Calculated properties

monolayer of MoS2, then modified (added H: 1.4 per nm²), recoil ejection of H from the surface, kick along the outward normal to the H atom, which has 1 H-S bond to the surface and is outermost, 1.40 nm² cell at 0 K, one trajectory after a recoil of 1.239 eV | r2SCAN molecular dynamics | atomic-sphere-projected spin magnetic moment of the hydrogen at 3.93 fs into the trajectory: 0.15 μ_B | atomic-sphere-projected spin magnetic moment of the hydrogen at 10.21 fs into the trajectory: 0.32 μ_B | atomic-sphere-projected spin magnetic moment of the hydrogen at 20.59 fs into the trajectory: 0.36 μ_B | atomic-sphere-projected spin magnetic moment of the hydrogen at 31.17 fs into the trajectory: 0.38 μ_B